Simulation summary

CoPtNi2Si4 in I4mm, ordering with I4mm symmetry, 20% of pairs unlike by DFT-LDA -> DOS near EF (about ±0.4 eV) 0.380 states/eV per atom
Hf4NiP in P4/mcc by r²SCAN -> DOS near EF (about ±0.4 eV) 0.755 states/eV per atom